Computed values

When a Ti atom (in I3Ti; bonded to 3 I, and to 4 Rh of the surface) of reacted TiI4 (split into I3Ti (on Rh) and I (on Rh)) on bare Rh(111) surface (at a coverage of 1.01/nm²) is calculated with r2SCAN+rVV10 (remark: other products may be lower), the smallest bond length d(Ti–I) is 2.75 Å, the maximum Ti–I bond length is 3.01 Å, the distance from Ti to the nearest surface Rh atom is 2.22 Å, the distance from Ti to the farthest surface Rh atom bonded to it is 3.03 Å and the height above the topmost non-hydrogen atom of the adsorbate-free surface is 1.8 Å.